We ran a mean-field microkinetic model on optB88-vdW//rev-vdW-DF2 (worse than guessing on published processes) on the thermal Ir ALD process (precursor: Ir(C2H4)2(C5H5), reactants: O₂ then NH₃, substrate: Ir(111)) (doses: 10 Pa for 2 s then 100 Pa for 10 s then 100 Pa for 10 s, with 5 s purges) (remark: this model missed its lab check; the model has no sink for the precursor's carbon, so any that stays limits growth; no growth of Ir, with solid IrO2 favoured; that may be false, as this functional puts deposition too far uphill; the cycles swing, perhaps falsely, and their mean is taken) and found that its net Ir growth per cycle (200 °C) is 0.012 atoms/nm².